Calculated properties

Q: What does DFT-r2SCAN give for monoclinic Li2PbPuS4 (P2/m, monoclinic)?
A: The nearest neighbours (Pu–S) is 2.65 Å, the nearest neighbours (Li–S) is 2.68 Å and the nearest neighbours (Pb–S) is 2.90 Å.